DFT results

Zn4NiP7 in P1, middle pair by DFT (LDA) (remark: doubtful: it includes the strain energy of another functional's geometry) → pair interaction energy E_int (negative values indicate attraction) -0.746 eV
Sc7BiTe2Se2 in P1, middle pair by DFT-PBEsol (remark: doubtful: the cells may differ in a second way, such as a distortion that only some of them made, so their differences needn't come from the stated change) → pair interaction energy E_int (negative values indicate attraction) -1.610 eV